titanium(II) bromide (P6_3/mmc, #194), treated as non-magnetic
functional: HSE06+D3
calculated energy band gap: 0.96 eV

MgBi2 (R3m), no spin
functional: r²SCAN+rVV10
volume: 30.8 Å³ per atom

LiSbO2 (C2/c, #15)
functional: TASK
calculated Eg^dir − Eg (TASK): 0.34 eV

Ga11Ti2V11O48 (P1, #1)
functional: DFT-HSE06
calculated energy band gap: 3.36 eV